Simulation summary

| Compound | Symmetry | System | Method | Result |
|---|---|---|---|---|
| Ti$_{2}$CuAlPt | No. 38 | - | PET-OMat-S (machine-learned potential) | arithmetic mean of the Voigt and Reuss shear moduli 34.40 GPa; modulus of elasticity (Hill average) 95.37 GPa; largest normal-mode wavenumber at the simulation cell's Brillouin-zone center 335.1 1/cm; Poisson's ratio (Voigt–Reuss–Hill average) 0.386; isotropic aggregate V$_{P}$ 4.679 km/s; isotropic aggregate V$_{S}$ 2.015 km/s |
| SrMg2As2 | P-3m1 | (11-20) surface, 17.6 Å film | GGA-PBEsol | EA 3.03 eV |